Calculated properties

When Ni3MnTe2Se2 (Cmm2) is calculated with GGA-PBEsol, the E_f is -0.26 eV atom⁻¹.
We ran r2SCAN+D3(BJ)-ATM on a neutral Ag interstitial in Fr2AgGaF6 (Fm-3m) (30-atom cell) and found that its computed largest gap near E_F is 2.461 eV and its computed energy gap between occupied and unoccupied states is 0.000 eV.
When a neutral Ti_Al center in Ti7Al6 intermetallic (R-3m) (52-atom host supercell) is calculated with r²SCAN, the density of states within about 0.4 eV of the Fermi energy is 0.820 states/eV per atom.
When SrCaS2O8 (P-3m1) is calculated with r²SCAN, the a is 5.276 Å and the c-axis lattice parameter is 7.377 Å.
We ran GGA-PBEsol on Ni6Cu2SnPb11 intermetallic (Pm) and found that its density of states within about 0.4 eV of the Fermi energy is 0.512 states/eV per atom.
We ran HSE on the (111) surface of Hf2Rh6C (Fm-3m) (4.6 Å film) (remark: doubtful: it includes the strain energy of another functional's geometry) and found that its E_surf is 2.43 J m⁻².
When a sheet of vanadium platinum selenide VPtSe4 is calculated with LDA+U, the largest local spin magnetic moment μ_spin is 1.306 Bohr magnetons.
We ran HSE on the (100) surface of Ca2CdSbBi (Cmc21) (7.0 Å film) and found that its computed minimum direct band gap is 0.583 eV.
When a neutral In vacancy in CaMgIn (I4/mmm) (30-atom cell, from the pure elements) is calculated with r²SCAN, the E_f is 1.19 eV.
When a (001) film of Mg5In2Sn2 intermetallic (thickness ≈ 12 Å, indices referred to the ordered cell, Ga substituted for the outermost In) is calculated with GGA-PBEsol, the average nearest-neighbor distance ⟨d_NN⟩ is 2.950 Å, the separation of the outermost nuclei along the surface normal is 10.12 Å and the nearest-neighbour separation between a substitutional atom and the host film is 2.840 Å.
We ran r²SCAN on the chromium titanium hafnium nitride CrTiHfN3 (P3m1) (remark: not the ground state) and found that its net magnetic moment μ is 0.33 μ_B/atom.
We ran N12 on α-PbCl2-type manganese(II) fluoride (001) (10.3 Å thick) (remark: not the ground state; doubtful: the cells may differ in a second way, such as a distortion that only some of them made, so their differences needn't come from the stated change) and found that its IP is 5.66 eV.
We ran rev-vdW-DF2 on ordered Ba0.25Ca0.75Se (110) (P4/mmm) (9.2 Å thick) and found that its computed bandgap is 2.10 eV.
We ran GGA-PBEsol on the cesium lithium iron sulfide CsLiFeS2 (Cmme) and found that its net spin magnetization integrated over the cell is 24 Bohr magnetons and its largest local spin magnetic moment μ_spin is 3.190 Bohr magnetons.
We ran r²SCAN on the (100) surface of Y2Ni2Sn intermetallic (P4/mbm) (7.3 Å thick) and found that its work function is 3.10 eV.
When the calcium iridium nickel antimonide Ca2IrNi4Sb3 (C222) is calculated with GGA-PBEsol, the density of states within about 0.4 eV of the Fermi energy is 0.832 states/eV per atom.